Calculated properties

LC-ωPBE run on bismuth(III) phosphate (BiPO4) (I4_1/amd) finished: strong-absorption edge at α = 10 × 10⁴ cm⁻¹ = 11.28 eV, power reflection coefficient at 589 nm = 6.318 %, refractive index at 589 nm = 1.671, imaginary refractive index (589 nm) = 0.000, refractive index at 193 nm = 1.770, imaginary refractive index (193 nm) = 0.000
r2SCAN run on AlCrNi2C (aluminum chromium nickel carbide) (P4/mmm) finished: V/N = 10.9 Å^3/atom
PET-OMat-S (machine-learned potential) run on Ce2PdIn8 (P4/mmm), -1.5% uniaxial strain along [100] finished: V/N = 25.0 Å^3/atom
PET-MAD-S 1.6 (machine-learned potential) run on Ta3Tl2S6 (tantalum thallium sulfide) (R32) finished: heat of formation = -1.15 eV per atom
r2SCAN run on intermetallic VFeCoGa (P4_222) (remark: doubtful: the cells may be in different spin or electronic states, so their differences needn't come from the stated change) finished: total magnetic moment per atom = 0.49 Bohr magnetons per atom
PBEsol run on Eu2In6Cd (P-3m1) finished: density = 7.928 g/cm3, mean nearest-neighbour (NN) spacing = 3.005 Å, a = 6.463 Å, cell parameter along the c axis = 6.399 Å, mean bond length between the Eu site and its 18 nearest neighbours = 3.694 Å
rVV10 run on C18H8N4O2 (C2/m), under 1.5 GPa finished: directionally averaged hole effective mass (harmonic mean) = 1.726 m0
r2SCAN run on MgAu2CoC (P4/mmm) finished: v_t (polycrystal) = 1.741 km s⁻¹, θ_D^el = 240.2 K
SevenNet-0 (machine-learned potential) run on ordered CdS0.75Te0.125Se0.125 (Pm) finished: lowest Γ-point phonon frequency excluding acoustic modes (imaginary reported as negative) = 31.65 cm-1
rVV10 run on C7H10O5 (P1) (remark: doubtful) finished: CBM effective mass = 3.86 m0
r2SCAN run on AuCu2Li (I-4m2), +1.6% biaxial strain in the (110) plane finished: V/N = 13.4 Å^3/atom
PBEsol run on AsGaO2S (P4mm) finished: heat of formation = -1.06 eV per atom
PBEsol run on V2RhCo (P4/mmm) finished: lowest Γ-point phonon frequency excluding acoustic modes (imaginary reported as negative) = 117.5 cm-1
r2SCAN run on Zr3S (zirconium sulfide) (P6_322) finished: K_0 = 116 GPa
r2SCAN run on intermetallic Nb5Ag (Cmmm), uniaxial strain ∥ [001]: +1.6% finished: DOS within ~0.2 eV of E_F = 0.912 states/eV per atom, total energy per atom referenced to zero strain = 2.112 meV per atom, axial stress under uniaxial loading (tensile positive) = 2.260 GPa
r2SCAN run on ZrTa2Mo2C5 (zirconium tantalum molybdenum carbide) (C2/m) finished: minimum distance from Zr to its nearest neighbors = 2.271 Å, longest Zr bond length in the first coordination shell = 2.299 Å